Simulation summary

## Cu5Ge (C2/m), (100)-oriented surface, thickness t = 15.3 Å
r2SCAN results
average nearest-neighbor distance ⟨dNN⟩: 2.471 Å
height difference between the highest and lowest nuclei in the film: 13.71 Å
shortest interatomic distance: 2.425 Å

## Mn3Cr3Te8 (R-3m), substitutional Fe impurity at the Mn site (6-fold site), 1 in every 6 substituted
r2SCAN results
density of states within about 0.4 eV of the Fermi energy: 0.246 states/eV per atom
spin polarisation near the Fermi level: 77.18 %
total magnetization of the cell: 45 μ_B
maximum local spin moment: 4.413 μ_B